DFT results

- Y4Ta12O35S (space group Cm), temperature: 300: PET-OMAD, anharmonic (SCPH), on a structure that the potential relaxed and DFT didn't σ^A (300 K, SCPH, MLIP, no zero-point motion) 0.21
- La12 Na1 O24 Sn2 V1 (space group R3), temperature: 300: PET-MAD, anharmonic (SCPH), on a structure that the potential relaxed and DFT didn't σ^A (300 K, SCPH, MLIP, no zero-point motion) 0.27